compound; space group; method; result
ordered MgSe₀.₅S₀.₅; I4̄2d; DFT (r2SCAN); "rate of change of the band gap with pressure 91.5 meV/GPa; calculated dE_g/d ln V -5.00 eV; calculated logarithmic volume derivative of the minimum direct bandgap -5.00 eV; hydrostatic bulk modulus 54.6 GPa"
ordered Ba₀.₇₅Sr₀.₂₅MoO₄; P1; DFT (r2SCAN); "rate of change of the band gap with pressure -1.8 meV/GPa; calculated dE_g/d ln V 0.11 eV; hydrostatic bulk modulus 65.0 GPa"
In₂Si₂O₇; C2/m; DFT (r2SCAN); "rate of change of the band gap with pressure 46.7 meV/GPa; calculated dE_g/d ln V -7.86 eV; calculated logarithmic volume derivative of the minimum direct bandgap -7.86 eV; hydrostatic bulk modulus 168 GPa"
IrHfCaO₆; P3̄1c; DFT (r2SCAN); "rate of change of the band gap with pressure -10.4 meV/GPa; calculated dE_g/d ln V 0.99 eV; calculated logarithmic volume derivative of the minimum direct bandgap 0.92 eV; d ln M/d ln V 0.12; hydrostatic bulk modulus 94.6 GPa"
Sc₂Tl₃SbS₆; C2/m; DFT (r2SCAN); "rate of change of the band gap with pressure -36.5 meV/GPa; calculated dE_g/d ln V 1.94 eV; calculated logarithmic volume derivative of the minimum direct bandgap 0.78 eV; hydrostatic bulk modulus 53.2 GPa"
Ba2BiTaO6; C2/m; DFT (r2SCAN); "rate of change of the band gap with pressure -26.8 meV/GPa; calculated dE_g/d ln V 3.63 eV; calculated logarithmic volume derivative of the minimum direct bandgap 3.61 eV; hydrostatic bulk modulus 136 GPa"
AuPd₂F₁₁; Ibam; r²SCAN+rVV10; "rate of change of the band gap with pressure -16.7 meV/GPa; calculated dE_g/d ln V 0.25 eV; calculated logarithmic volume derivative of the minimum direct bandgap 0.25 eV; hydrostatic bulk modulus 14.8 GPa"
AlBa₂SbTe₅; Cmc2₁; r²SCAN+rVV10; "rate of change of the band gap with pressure -13.7 meV/GPa; calculated dE_g/d ln V 0.46 eV; calculated logarithmic volume derivative of the minimum direct bandgap 0.30 eV; hydrostatic bulk modulus 33.3 GPa"
NiLa₂O₃F₂; Cccm; r²SCAN+U; "rate of change of the band gap with pressure -10.9 meV/GPa; calculated dE_g/d ln V 1.15 eV; calculated logarithmic volume derivative of the minimum direct bandgap 1.01 eV; d ln M/d ln V 0.08; hydrostatic bulk modulus 105 GPa"
Ni₂FeV₃P₆O₂₄; P1; r²SCAN+U; "rate of change of the band gap with pressure -12.3 meV/GPa; calculated dE_g/d ln V 1.83 eV; calculated logarithmic volume derivative of the minimum direct bandgap 1.82 eV; d ln M/d ln V 0.08; hydrostatic bulk modulus 149 GPa"
CoLaN₃; C2/m; DFT (r2SCAN); "rate of change of the band gap with pressure -6.5 meV/GPa; calculated dE_g/d ln V 0.52 eV; calculated logarithmic volume derivative of the minimum direct bandgap 0.70 eV; hydrostatic bulk modulus 79.9 GPa"
Mn2Sn3O8; C2/m; r²SCAN+U; "rate of change of the band gap with pressure 3.4 meV/GPa; calculated dE_g/d ln V -0.43 eV; calculated logarithmic volume derivative of the minimum direct bandgap -0.43 eV; d ln M/d ln V 0.02; hydrostatic bulk modulus 126 GPa"
PbLiP₃O₉; P1̄; DFT (r2SCAN); "rate of change of the band gap with pressure -5.1 meV/GPa; calculated dE_g/d ln V 0.22 eV; calculated logarithmic volume derivative of the minimum direct bandgap 0.35 eV; hydrostatic bulk modulus 42.5 GPa"
MgCaB₁₄; Imma; DFT (r2SCAN); "rate of change of the band gap with pressure -0.6 meV/GPa; calculated dE_g/d ln V 0.12 eV; hydrostatic bulk modulus 188 GPa"
Al₂BaP₂; P2₁/c; DFT (r2SCAN); "rate of change of the band gap with pressure 16.1 meV/GPa; calculated dE_g/d ln V -0.78 eV; calculated logarithmic volume derivative of the minimum direct bandgap -0.90 eV; hydrostatic bulk modulus 48.6 GPa"
Rb₂O₂Br; C2/m; r²SCAN+rVV10; "rate of change of the band gap with pressure -7.0 meV/GPa; calculated dE_g/d ln V 0.13 eV; calculated logarithmic volume derivative of the minimum direct bandgap 0.20 eV; d ln M/d ln V 0.01; hydrostatic bulk modulus 19.2 GPa"
HgCdSe2; I-42d; r²SCAN+rVV10; "rate of change of the band gap with pressure 32.1 meV/GPa; calculated dE_g/d ln V -1.72 eV; calculated logarithmic volume derivative of the minimum direct bandgap -1.72 eV; hydrostatic bulk modulus 53.8 GPa"
Hg₂TlCsSe₄; I222; r²SCAN+rVV10; "rate of change of the band gap with pressure -92.8 meV/GPa; calculated dE_g/d ln V 1.56 eV; calculated logarithmic volume derivative of the minimum direct bandgap 1.37 eV; hydrostatic bulk modulus 16.8 GPa"
Al₂Te₂Se; Imm2; r²SCAN+rVV10; "rate of change of the band gap with pressure -119 meV/GPa; calculated dE_g/d ln V 3.43 eV; calculated logarithmic volume derivative of the minimum direct bandgap 3.43 eV; hydrostatic bulk modulus 28.7 GPa"
Ba₂BO₃Br; P3̄m1; DFT (r2SCAN); "rate of change of the band gap with pressure 14.0 meV/GPa; calculated dE_g/d ln V -0.63 eV; calculated logarithmic volume derivative of the minimum direct bandgap -0.63 eV; hydrostatic bulk modulus 45.3 GPa"
Mg₂TeO₅; C2/c; DFT (r2SCAN); "rate of change of the band gap with pressure 45.4 meV/GPa; calculated dE_g/d ln V -6.30 eV; calculated logarithmic volume derivative of the minimum direct bandgap -7.23 eV; hydrostatic bulk modulus 139 GPa"
Bi₂Ni₄ZrHf₂Sb₂; I4̄2m; DFT (r2SCAN); "rate of change of the band gap with pressure 8.9 meV/GPa; calculated dE_g/d ln V -1.01 eV; calculated logarithmic volume derivative of the minimum direct bandgap -0.93 eV; hydrostatic bulk modulus 113 GPa"
CaMoO₆Se; P1̄; DFT (r2SCAN); "rate of change of the band gap with pressure -4.7 meV/GPa; calculated dE_g/d ln V 0.31 eV; calculated logarithmic volume derivative of the minimum direct bandgap 0.53 eV; hydrostatic bulk modulus 65.8 GPa"
TiY₂BaN₄; Cmcm; DFT (r2SCAN); "rate of change of the band gap with pressure 1.1 meV/GPa; calculated dE_g/d ln V -0.14 eV; calculated logarithmic volume derivative of the minimum direct bandgap 0.46 eV; hydrostatic bulk modulus 131 GPa"
C₂₄H₂₀Cd₂Cl₂N₁₂O₂; P1̄; r²SCAN+rVV10; "rate of change of the band gap with pressure -41.5 meV/GPa; calculated dE_g/d ln V 0.40 eV; calculated logarithmic volume derivative of the minimum direct bandgap 0.33 eV; hydrostatic bulk modulus 9.6 GPa"
CaZrAs₂O₈; C2/m; DFT (r2SCAN); "rate of change of the band gap with pressure 9.9 meV/GPa; calculated dE_g/d ln V -0.50 eV; calculated logarithmic volume derivative of the minimum direct bandgap -0.37 eV; hydrostatic bulk modulus 50.6 GPa"
TcSrO₃; Pm3̄m; DFT (r2SCAN); "rate of change of the band gap with pressure -9.5 meV/GPa; calculated dE_g/d ln V 1.81 eV; calculated logarithmic volume derivative of the minimum direct bandgap -2.96 eV; d ln M/d ln V 0.57; hydrostatic bulk modulus 191 GPa"
C₇H₁₀B₂O₅; P1̄; r²SCAN+rVV10; "rate of change of the band gap with pressure -204 meV/GPa; calculated dE_g/d ln V 2.62 eV; calculated logarithmic volume derivative of the minimum direct bandgap 2.55 eV; hydrostatic bulk modulus 12.8 GPa"
C₃H₁₀ClN₃S; P1̄; r²SCAN+rVV10; "rate of change of the band gap with pressure 1.3 meV/GPa; calculated dE_g/d ln V -0.02 eV; calculated logarithmic volume derivative of the minimum direct bandgap 0.12 eV; hydrostatic bulk modulus 17.9 GPa"
Zn₃OF₄; Cc; DFT (r2SCAN); "rate of change of the band gap with pressure 27.7 meV/GPa; calculated dE_g/d ln V -2.77 eV; calculated logarithmic volume derivative of the minimum direct bandgap -3.08 eV; hydrostatic bulk modulus 99.9 GPa"
VCa₂O₄Cl; Pbcm; DFT (r2SCAN); "rate of change of the band gap with pressure 3.5 meV/GPa; calculated dE_g/d ln V -0.22 eV; calculated logarithmic volume derivative of the minimum direct bandgap 0.05 eV; hydrostatic bulk modulus 62.8 GPa"
Sn₂GeF₆; P1̄; DFT (r2SCAN); "rate of change of the band gap with pressure -116 meV/GPa; calculated dE_g/d ln V 1.57 eV; calculated logarithmic volume derivative of the minimum direct bandgap 1.01 eV; hydrostatic bulk modulus 13.5 GPa"